| crystal | symmetry | functional | compression modulus [GPa] |
|---|---|---|---|
| Zn$_6$Nd$_2$Ge$_3$ | P$\bar{6}$2m, no. 189 | DFT-r2SCAN | 86 |
| Hf$_3$SiC | Cmcm, no. 63 | r2SCAN+rVV10 | 175 |
| Ga$_3$ZrY | Cmcm, no. 63 | DFT-r2SCAN | 96 |
| SnSc$_2$Sb | Cmcm, no. 63 | DFT-r2SCAN | 71 |
| Sc$_4$Sr$_3$O$_9$ | R3, no. 146 | DFT-r2SCAN | 136 |
| Cu2MgSiS4 | Pmn21 | r2SCAN+U | 77 |
| In$_2$KSb$_2$ | C2/m, no. 12 | r2SCAN+rVV10 | 26 |
| MgP2 | Pna21 | r2SCAN+rVV10 | 60 |